PBE run on MgZr2TiBi2 [No. 71] finished: a-axis length = 4.176 Å, lattice parameter b = 4.439 Å, length of lattice vector c = 14.93 Å, ρ_calc = 8.075 g/cm3, mean NN distance = 2.993 Å, shortest interatomic distance d_min = 2.970 Å